Computed values

PET-OMat-S (machine-learned potential) run on Mg5NiZn4 (space group P4/mmm) finished: formation energy from the elements = -0.10 eV/atom
OFR2 run on orthorhombic Zn6CaSr5 (space group Cmmm) (remark: doubtful: it includes the strain energy of another functional's geometry) finished: formation energy from the elements = -0.15 eV/atom
HSE06 hybrid DFT run on monoclinic ordered Hg0.25Zn0.75Se (space group Cm) (remark: doubtful: it includes the strain energy of another functional's geometry) finished: formation energy from the elements = -0.71 eV/atom
PET-OMAD-S+D3(BJ) (machine-learned potential) run on Rb2PbCd2Se4 (space group C2/m) finished: formation energy from the elements = -0.79 eV/atom
r2SCAN meta-GGA run on orthorhombic Nb4Ta5 (space group Fmmm) finished: formation energy from the elements = 0.00 eV/atom
rev-vdW-DF2 run on BiSbSe3 (space group Cm) finished: formation energy from the elements = -0.32 eV/atom
DFT (PBEsol) run on orthorhombic MoVNbSi (space group Ama2) finished: formation energy from the elements = -0.47 eV/atom
PET-OMAD-S+D3(BJ) (machine-learned potential) run on monoclinic GaAl5In2Te4S4 (space group Cm) finished: formation energy from the elements = -0.44 eV/atom